{"formula": "BaSb2Nb2O9", "sg": "I4/mmm", "xc": "r²SCAN+D3(BJ)", "average electron effective mass [m_e]": 0.44}
{"formula": "lead(II,IV) oxide (Pb3O4)", "sg": "Pbam, orthorhombic", "case": "at 3 GPa", "xc": "PBEsol", "average electron effective mass [m_e]": 0.56}
{"formula": "KCu2PO4", "sg": "I-42m", "xc": "r²SCAN", "average electron effective mass [m_e]": 0.45}
{"formula": "Cd4OS3", "sg": "Pmn21, orthorhombic", "case": "+1.5% uniaxial strain along [100]", "xc": "PBEsol", "average electron effective mass [m_e]": 0.09}
{"formula": "MnC18N5H16O4", "sg": "P-1, triclinic", "xc": "r²SCAN", "remark": "doubtful", "average electron effective mass [m_e]": 5.32}
{"formula": "NaSrGeNbO6", "sg": "F-43m", "xc": "BEEF-vdW", "average electron effective mass [m_e]": 1.28}
{"formula": "Mg4Nb2Se9", "sg": "P63/m, hexagonal", "xc": "r²SCAN", "remark": "doubtful", "average electron effective mass [m_e]": 0.88}
{"formula": "AlN", "sg": "Fm-3m", "case": "+0.75% uniaxial strain along [001]", "xc": "TASK", "average electron effective mass [m_e]": 0.33}
{"formula": "SrCaMgPAs", "sg": "Cmc21", "case": "+2.4% biaxial strain in the (100) plane", "xc": "PBEsol+D3(BJ)", "remark": "doubtful", "average electron effective mass [m_e]": 0.35}
{"formula": "RbKCu4Cl4I2", "sg": "Pm, monoclinic", "xc": "PBEsol", "average electron effective mass [m_e]": 0.37}
{"formula": "Cs3PoF", "sg": "Pm-3m, cubic", "xc": "HSE06", "average electron effective mass [m_e]": 0.22}
{"formula": "wurtzite GaAs", "sg": "P63mc", "xc": "LDA", "average electron effective mass [m_e]": 0.03, "observed": "GaAs (F-43m): electron mass 0.068 m_e (Γ valley)"}